Simulation summary

GaN, N_i–Ge_Ga center, Cs geometry, charge q = 0 by HSE06 at r2SCAN's lattice => length of the defect's N-N bond 1.422 angstrom